Calculated properties

- antipolar Hf0.5Zr0.5O2, orthorhombic, SG 61 (Pbca), εxx = εyy = +3% referred to the polar phase's (001) plane, this phase's own lowest-energy orientation, one SQS realization, Hf16Zr16O64: r²SCAN+rVV10 (remark: not checked against measurements) shortest edge of the pseudocubic cell 4.891 Å, middle edge of the pseudocubic cell 5.191 Å, longest edge of the pseudocubic cell 5.408 Å
- P21/c monoclinic phase of ZrO2 with Sm dopants at 18.8% of cation sites and charge-neutralizing O vacancies at 4.69% of sites, fully relaxed, single Zr26Sm6O61 SQS: DFT-PBEsol (remark: not checked against measurements) shortest edge of the pseudocubic cell 5.220 Å, middle edge of the pseudocubic cell 5.243 Å, longest edge of the pseudocubic cell 5.351 Å
- antipolar Pbca-ZrO2 with 3.12% of the host cations replaced by calcium and 1.56% of the oxygen sites left vacant to compensate, εxx = εyy = +1% referred to the polar phase's (001) plane, this phase's own lowest-energy orientation, one SQS realization, Zr31CaO63: DFT (LDA) (remark: not checked against measurements) shortest edge of the pseudocubic cell 4.958 Å, middle edge of the pseudocubic cell 5.070 Å, longest edge of the pseudocubic cell 5.266 Å
- antipolar orthorhombic (Pbca) HfO2 with Gd on 12.5% of the cation sites, Ti on 6.25% of the cation sites and compensating vacancies on 3.12% of the O sites, stress-free, one quasi-random Hf26Gd4Ti2O62 cell: r²SCAN+rVV10 (remark: not checked against measurements) shortest edge of the pseudocubic cell 5.032 Å, middle edge of the pseudocubic cell 5.113 Å, longest edge of the pseudocubic cell 5.228 Å
- antipolar orthorhombic (Pbca) HfO2 with Ba on 3.12% of the cation sites and compensating vacancies on 1.56% of the O sites, clamped to the polar phase's (111) plane at +1% biaxial strain, in its own lowest orientation, one quasi-random Hf31BaO63 cell: DFT-PBEsol (remark: not checked against measurements) shortest edge of the pseudocubic cell 5.035 Å, middle edge of the pseudocubic cell 5.095 Å, longest edge of the pseudocubic cell 5.267 Å
- monoclinic (P21/c) HfO2 with Ti on 6.25% of the cation sites, clamped to the polar phase's (001) plane at -2% biaxial strain, in its own lowest orientation, one quasi-random Hf30Ti2O64 cell: DFT-r2SCAN (remark: not checked against measurements) shortest edge of the pseudocubic cell 4.911 Å, middle edge of the pseudocubic cell 5.137 Å, longest edge of the pseudocubic cell 5.345 Å
- Si-doped tetragonal HfO2 (P42/nmc, 12.5% cation substitution) with dopants sequentially filling adjacent cation planes perpendicular to the a axis of the polar phase, Hf28Si4O64 supercell, zero stress: r²SCAN+rVV10 (remark: not checked against measurements; the tetragonal cell is distorted, and is tetragonal only on average) shortest edge of the pseudocubic cell 5.041 Å, middle edge of the pseudocubic cell 5.069 Å, longest edge of the pseudocubic cell 5.124 Å
- monoclinic P21/c Hf0.5Zr0.5O2 co-doped with Ga (9.38%) and V (9.38%) on the cation sublattice, fully relaxed, single Hf13Zr13Ga3V3O64 SQS: DFT (LDA) (remark: not checked against measurements) shortest edge of the pseudocubic cell 5.033 Å, middle edge of the pseudocubic cell 5.058 Å, longest edge of the pseudocubic cell 5.268 Å
- monoclinic P21/c ZrO2 co-doped with Gd (12.5%) and Ta (12.5%) on the cation sublattice, fully relaxed, single Zr24Gd4Ta4O64 SQS: DFT-HSE06 (remark: not checked against measurements) shortest edge of the pseudocubic cell 5.172 Å, middle edge of the pseudocubic cell 5.225 Å, longest edge of the pseudocubic cell 5.350 Å
- Ce-doped tetragonal ZrO2 (P42/nmc) with 6.25% of the cation sites substituted, εxx = εyy = 0% referred to the polar phase's (001) plane, this phase's own lowest-energy orientation, one SQS realization, Zr30Ce2O64: DFT-PBEsol (remark: not checked against measurements) shortest edge of the pseudocubic cell 5.077 Å, middle edge of the pseudocubic cell 5.084 Å, longest edge of the pseudocubic cell 5.274 Å
- tetragonal (P42/nmc) Hf0.5Zr0.5O2 with Al on 6.25% of the cation sites and compensating vacancies on 1.56% of the O sites, clamped to the polar phase's (111) plane at -3% biaxial strain, in its own lowest orientation, one quasi-random Hf15Zr15Al2O63 cell: DFT-r2SCAN (remark: not checked against measurements; the tetragonal cell is distorted, and is tetragonal only on average) shortest edge of the pseudocubic cell 5.073 Å, middle edge of the pseudocubic cell 5.087 Å, longest edge of the pseudocubic cell 5.295 Å
- Mg-doped tetragonal (P42/nmc) HfO2 with Mg on 3.12% of cation sites and compensating vacancies on 1.56% of O sites, εxx = εyy = -3% referred to the polar phase's (001) plane, this phase's own lowest-energy orientation, one SQS realization, Hf31MgO63: DFT-r2SCAN (remark: not checked against measurements; the tetragonal cell is distorted, and is tetragonal only on average) shortest edge of the pseudocubic cell 4.877 Å, middle edge of the pseudocubic cell 5.082 Å, longest edge of the pseudocubic cell 5.253 Å
- Tm-doped tetragonal (P42/nmc) ZrO2 with Tm on 12.5% of cation sites and compensating vacancies on 3.12% of O sites, fully relaxed, single Zr28Tm4O62 SQS: DFT-PBEsol (remark: not checked against measurements) shortest edge of the pseudocubic cell 5.100 Å, middle edge of the pseudocubic cell 5.107 Å, longest edge of the pseudocubic cell 5.136 Å
- polar Pca2₁ phase of Hf0.5Zr0.5O2 with 6.25 cat.% Ge, εxx = εyy = -2% referred to the polar phase's (111) plane, this phase's own lowest-energy orientation, one SQS realization, Hf15Zr15Ge2O64: DFT-r2SCAN (remark: not checked against measurements) shortest edge of the pseudocubic cell 4.993 Å, middle edge of the pseudocubic cell 5.035 Å, longest edge of the pseudocubic cell 5.266 Å
- tetragonal (P42/nmc) phase of ZrO2 with cation-site Nb on 12.5% of cation sites and anion-site N on 6.25% of anion sites, fully relaxed, single Zr28Nb4O60N4 SQS: DFT (LDA) (remark: not checked against measurements) shortest edge of the pseudocubic cell 5.024 Å, middle edge of the pseudocubic cell 5.029 Å, longest edge of the pseudocubic cell 5.126 Å
- Lu-doped tetragonal (P42/nmc) Hf0.5Zr0.5O2 with Lu on 18.8% of cation sites and compensating vacancies on 4.69% of O sites, fully relaxed, single Hf13Zr13Lu6O61 SQS: DFT (LDA) (remark: not checked against measurements; nearer to cubic than to tetragonal) shortest edge of the pseudocubic cell 5.052 Å, middle edge of the pseudocubic cell 5.059 Å, longest edge of the pseudocubic cell 5.060 Å
- P42/nmc Hf0.5Zr0.5O2 containing 6.25% uncompensated V_O per O site, fully relaxed, single Hf16Zr16O60 SQS: DFT-r2SCAN (remark: not checked against measurements) shortest edge of the pseudocubic cell 5.066 Å, middle edge of the pseudocubic cell 5.072 Å, longest edge of the pseudocubic cell 5.191 Å
- monoclinic (P21/c) Hf0.75Zr0.25O2 with La on 12.5% of the cation sites and compensating vacancies on 3.12% of the O sites, stress-free, one quasi-random Hf21Zr7La4O62 cell: DFT (LDA) (remark: not checked against measurements) shortest edge of the pseudocubic cell 5.143 Å, middle edge of the pseudocubic cell 5.195 Å, longest edge of the pseudocubic cell 5.276 Å
- nonpolar orthorhombic Pbcn Hf0.5Zr0.5O2 co-doped with 6.25% La on the cation sublattice and 3.12% F on the anion sublattice, fully relaxed, single Hf15Zr15La2O62F2 SQS: r²SCAN+rVV10 (remark: not checked against measurements) shortest edge of the pseudocubic cell 5.024 Å, middle edge of the pseudocubic cell 5.217 Å, longest edge of the pseudocubic cell 5.683 Å
- Zn-doped tetragonal (P42/nmc) Hf0.5Zr0.5O2 with Zn on 3.12% of cation sites and compensating vacancies on 1.56% of O sites, εxx = εyy = +2% referred to the polar phase's (001) plane, this phase's own lowest-energy orientation, one SQS realization, Zr16Hf15ZnO63: DFT-r2SCAN (remark: not checked against measurements; the tetragonal cell is distorted, and is tetragonal only on average) shortest edge of the pseudocubic cell 5.077 Å, middle edge of the pseudocubic cell 5.150 Å, longest edge of the pseudocubic cell 5.366 Å
- La-doped tetragonal (P42/nmc) ZrO2 with La on 18.8% of cation sites and compensating vacancies on 4.69% of O sites, fully relaxed, single Zr26La6O61 SQS: DFT (LDA) (remark: not checked against measurements; the tetragonal cell is distorted, and is tetragonal only on average; nearer to cubic than to tetragonal) shortest edge of the pseudocubic cell 5.143 Å, middle edge of the pseudocubic cell 5.152 Å, longest edge of the pseudocubic cell 5.167 Å
- antipolar Pbca-ZrO2 with 6.25% of the host cations replaced by magnesium and 3.12% of the oxygen sites left vacant to compensate, fully relaxed, single Zr30Mg2O62 SQS: r²SCAN+rVV10 (remark: not checked against measurements) shortest edge of the pseudocubic cell 5.037 Å, middle edge of the pseudocubic cell 5.109 Å, longest edge of the pseudocubic cell 5.218 Å
- antipolar Pbca-Hf0.5Zr0.5O2 with 6.25% of the host cations replaced by yttrium and 1.56% of the oxygen sites left vacant to compensate, εxx = εyy = +3% referred to the polar phase's (001) plane, this phase's own lowest-energy orientation, one SQS realization, Hf15Zr15Y2O63: DFT (LDA) (remark: not checked against measurements) shortest edge of the pseudocubic cell 4.861 Å, middle edge of the pseudocubic cell 5.163 Å, longest edge of the pseudocubic cell 5.363 Å
- tetragonal (P42/nmc) ZrO2 with Si on 6.25% of the cation sites, with the dopants filling adjacent cation planes in turn, normal to the polar phase's b axis, stress-free, Zr30Si2O64 cell: DFT-PBEsol (remark: not checked against measurements) shortest edge of the pseudocubic cell 5.057 Å, middle edge of the pseudocubic cell 5.062 Å, longest edge of the pseudocubic cell 5.129 Å